DFT results

| compound | space group | system | method | remark | result |
|---|---|---|---|---|---|
| CuAl2AsTe2 | I-4m2 | - | LDA+U | - | direction-averaged hole mass mh (harmonic mean) 0.242 m₀; G_VRH 29.67 GPa; E_VRH 77.21 GPa; second-order elastic constant C11 112.6 GPa; second-order elastic constant C12 30.95 GPa |
| AuNiAgIn | F222 | - | GGA-PBEsol | - | calculated electronic band gap 0.00 eV |
| orthorhombic PbCdCu2O2Te2 | Fmm2 | P = 2 GPa | r²SCAN | without LO-TO splitting | highest Γ-point phonon frequency 487 cm-1 |
| GdLaON | P2/m | - | HSE | - | mean atomic volume 16.2 A^3/atom |
| ZrTi3S8 | R-3m | - | HSE12s | - | calculated electronic band gap 0.85 eV |
| tetragonal CdPdYGe2 | I-4m2 | - | GGA-PBEsol | - | E_form -0.60 eV atom⁻¹ |
| rhombohedral Pd2CaSb | R-3m | - | GGA-PBEsol | - | incompressibility 58 GPa |
| trigonal MgH2CdO2Cl2 | P3m1 | - | revM06 | - | calculated electronic band gap 6.25 eV |
| trigonal ZnCdMgO3 | P3m1 | biaxial ε∥ = -0.5%, (0001) plane | GGA-PBEsol | without LO-TO splitting | highest Γ-point phonon frequency 595 cm-1 |
| tetragonal B2CTe | I-42d | - | GGA-PBEsol | - | incompressibility 175 GPa |
| CsSrH2F | P4/mmm | +3% biaxial strain in the (001) plane | MN15 | - | calculated direct gap Eg,dir 5.159 eV |
| rhombohedral La2Ge2Se | R-3m | P = 4 GPa | r²SCAN | - | calculated electronic band gap 0.00 eV |